Pt$_{8}$Ge$_{3}$Si$_{5}$ [No. 6], neutral Si vacancy (site 1 of 4), 32-atom cell, μ$_{i}$ = μ$_{i}$(pure element)
functional: MACE-MPA-0 (machine-learned potential)
E$_{form}$: 1.27 eV

Ga$_{3}$Al$_{5}$P$_{4}$Sb$_{4}$ [No. 160], neutral Al vacancy (site 3 of 5), 48-atom cell, μ$_{i}$ = μ$_{i}$(pure element)
functional: LDA
remark: doubtful: it includes the strain energy of another functional's geometry
E$_{form}$: 3.52 eV